Computed values

| crystal | space group | theory | result |
|---|---|---|---|
| CaBi₄O₉ | P2/c, no. 13 | DFT-HSE06 | high-frequency dielectric constant ε_∞ 5.36; refractive index 2.31; linear birefringence 0.100; reflectivity below the band gap 0.157; electronic polarizability volume 29.1 Å³ per formula unit |
| Y₂MgPdO₆ | P2₁/c, no. 14 | DFT-HSE06 | high-frequency dielectric constant ε_∞ 4.80; refractive index 2.19; linear birefringence 0.047; reflectivity below the band gap 0.139; electronic polarizability volume 15.2 Å³ per formula unit |
| ZnGa₂TeS₃ | P1, no. 1 | DFT-HSE06 | high-frequency dielectric constant ε_∞ 6.02; refractive index 2.45; linear birefringence 0.056; reflectivity below the band gap 0.177; electronic polarizability volume 24.5 Å³ per formula unit |
| trilithium heptaphosphide | P2₁2₁2₁, no. 19 | DFT-r2SCAN | high-frequency dielectric constant ε_∞ 6.14; ionic permittivity 3.70; refractive index 2.48; linear birefringence 0.018; reflectivity below the band gap 0.180; electronic polarizability volume 29.8 Å³ per formula unit |
| Sr2ZnAsP | Cmc21 | r²SCAN and r²SCAN+rVV10 | high-frequency dielectric constant ε_∞ 8.70; ionic permittivity 7.55; refractive index 2.95; linear birefringence 0.088; reflectivity below the band gap 0.244; electronic polarizability volume 22.2 Å³ per formula unit |
| caesium pentafluorotellurate(IV) | Pnma, no. 62 | DFT-r2SCAN | high-frequency dielectric constant ε_∞ 2.20; ionic permittivity 3.78; refractive index 1.48; linear birefringence 0.074; reflectivity below the band gap 0.038; electronic polarizability volume 9.54 Å³ per formula unit |
| K₂Pb₃(CO₃)₃F₂ | P6₃/mmc, no. 194 | DFT-HSE06 | high-frequency dielectric constant ε_∞ 3.24; refractive index 1.80; linear birefringence 0.210; reflectivity below the band gap 0.082; electronic polarizability volume 28.2 Å³ per formula unit |
| FeTe2O5 | Pna21 | DFT-HSE06 | high-frequency dielectric constant ε_∞ 4.31; refractive index 2.08; linear birefringence 0.063; reflectivity below the band gap 0.122; electronic polarizability volume 15.1 Å³ per formula unit |
| SrAgSF | P4/nmm, no. 129 | DFT-HSE06 | high-frequency dielectric constant ε_∞ 4.50; refractive index 2.12; linear birefringence 0.213; reflectivity below the band gap 0.129; electronic polarizability volume 9.69 Å³ per formula unit |
| GeP₂S₆ | R3, no. 146 | DFT-HSE06 | high-frequency dielectric constant ε_∞ 6.48; refractive index 2.55; linear birefringence 0.539; reflectivity below the band gap 0.190; electronic polarizability volume 29.5 Å³ per formula unit |
| LaInPO | R-3m, no. 166 | DFT-HSE06 | high-frequency dielectric constant ε_∞ 7.81; refractive index 2.79; linear birefringence 0.068; reflectivity below the band gap 0.224; electronic polarizability volume 14.6 Å³ per formula unit |
| ZnMnF₄ | Pnc2, no. 30 | DFT-HSE06 | high-frequency dielectric constant ε_∞ 2.31; refractive index 1.52; linear birefringence 0.014; reflectivity below the band gap 0.043; electronic polarizability volume 5.29 Å³ per formula unit |
| BiAlO₃ | R3m, no. 160 | DFT-HSE06 | high-frequency dielectric constant ε_∞ 5.09; refractive index 2.26; linear birefringence 0.055; reflectivity below the band gap 0.149; electronic polarizability volume 7.72 Å³ per formula unit |
| InAlP₂Se₈ | P222, no. 16 | r²SCAN and r²SCAN+rVV10 | high-frequency dielectric constant ε_∞ 5.07; ionic permittivity 1.57; refractive index 2.25; linear birefringence 0.064; reflectivity below the band gap 0.148; electronic polarizability volume 49.4 Å³ per formula unit |
| Mn₃Cr₃O₈ | C2/m, no. 12 | r²SCAN+U and HSE06 | high-frequency dielectric constant ε_∞ 4.65; ionic permittivity 5.25; refractive index 2.16; linear birefringence 0.089; reflectivity below the band gap 0.134; electronic polarizability volume 19.9 Å³ per formula unit |
| ZnNiCoF6 | P-31c | DFT-HSE06 | high-frequency dielectric constant ε_∞ 2.43; refractive index 1.56; linear birefringence 0.037; reflectivity below the band gap 0.048; electronic polarizability volume 7.77 Å³ per formula unit |